DFT results

At the GW (G0W0 from r2SCAN) level, P substituting for O (site 2 of 2) in MgSeO3 in Pnma (1 in 24) (remark: doubtful) shows a calculated widest gap near the Fermi level of 2.372 eV.

According to DFT-r2SCAN, a neutral vacancy on the Si sublattice (next to 2 Ni, 2 Pt and 6 Ti) in Ti$_3$Pt$_2$NiSi$_3$ in Imm2 (supercell size: 36 atoms) has a mean outward shift of the defect site's first shell of neighbours of 0.011 Å and a largest shift of a host atom of 0.108 Å.

At the DFT-r2SCAN level, W incorporated on the Nb sublattice in NbRu$_3$Si$_2$ in P4/mmm (1 out of 4) shows a density of states within about 0.4 eV of the Fermi level of 0.491 states/eV per atom.

According to r2SCAN+rVV10, the (11-20) surface of LaCu2InO4 in P-3m1 (7.2 Å film) has an electron affinity of 3.2 eV.

According to DFT-PBEsol, the (11$\bar{2}$0) SrRuFeO$_6$ surface in P312 (7.6 Å thick film) (remark: doubtful) has a largest spin moment on one atom of 2.517 μB.

According to vdW-DF3-opt2, a neutral Al-on-In antisite defect (site 7 of 7) in In$_7$AlP$_6$As$_2$ in R3m (pure-element reservoirs, 48-atom supercell) (remark: doubtful: it includes the strain energy of another functional's geometry) has a formation energy of -0.8 eV.

According to PET-OMat-S (machine-learned potential), Mo2Ni11PdZn2 in I4/mmm has a shear modulus (Hill average) of 85.31 GPa, a Young's modulus (Hill average) of 223.0 GPa, a highest zone-centre vibration of the computed cell of 279.4 cm⁻¹, an energy of mixing from MoPd6Zn and MoNi6Zn in the P4/mmm structure of 40.49 meV/atom, a Poisson's ratio (Hill average) of 0.307 and a longitudinal speed of sound in a polycrystal of 5.716 km/s.

At the DFT-r2SCAN level, the (100) surface of TlFeSe2 in C2/m (10.3 Å film) (remark: not the ground state; doubtful) shows a work function of 4.1 eV.

According to HSE06+BSE, a two-dimensional (2D) nanosheet of HfSn$_2$S$_6$ in P$\bar{3}$1m (number of layers: 1) has a binding energy of the lowest direct exciton of 0.757 eV and an energy of the lowest bright exciton of 1.365 eV.

According to DFT-HSE06, the (1 1 0) Hf$_3$CuC surface in Cmcm (6.3 Å thick film) (remark: doubtful: it includes the strain energy of another functional's geometry) has a surface energy of 2.4 J/m².

At the DFT-HSE06 level, MgRhF$_6$ in R$\bar{3}$ (remark: doubtful) shows a calculated widest gap near the Fermi level of 2.179 eV.

At the DFT-HSE06 level, a neutral Ti interstitial in HfTi3O8 in Cm (36-atom cell, from the pure elements) shows a formation energy of 0.3 eV.

At the BEEF-vdW level, the (0 0 1) Sc$_2$NO surface in C2/c (11.1 Å thick film) shows a density of states within about 0.2 eV of the Fermi level of 0.348 states/eV per atom.

According to AM05, a neutral vacancy on the Mg sublattice (8-fold site) in Mg$_{10}$LaPd$_2$ in P$\bar{1}$ (pure-element reservoirs, 26-atom supercell) (remark: doubtful: it includes the strain energy of another functional's geometry) has a formation energy of 0.9 eV.

At the DFT-PBEsol level, Mn incorporated on the Co sublattice in Sc$_3$Co$_2$Ga in P4/mmm (1 out of 8) shows a density of states within about 0.4 eV of the Fermi level of 0.653 states/eV per atom, a spin polarisation near the Fermi level of 4.35 % and a largest spin moment on one atom of 0.509 μB.

At the PET-OMat-S (machine-learned potential) level, the (1 0 1) BaZnSe$_2$ surface in P4$_2$/m (8.5 Å thick film) shows a surface energy of 0.2 J/m².